compound & case & method & remark & segregation energy from a substitutional site in bulk NiAl (negative if bound) [eV] \\
\hline
Ag substituting for Al at the Σ5 (310)[001] symmetric tilt grain boundary in NiAl with the CsCl structure & substitutional at an Al site 1.9 Å from the GB plane, one solute per 0.78 nm² & r²SCAN & not checked against measurements & -0.26 \\